First-principles data

* BaLa2S4 [Pnma]: r2SCAN+rVV10 isochoric specific heat at 298 K 0.303 J/(g K)
* MnVF5 [C2/c]: r2SCAN+U isochoric specific heat at 298 K 0.729 J/(g K)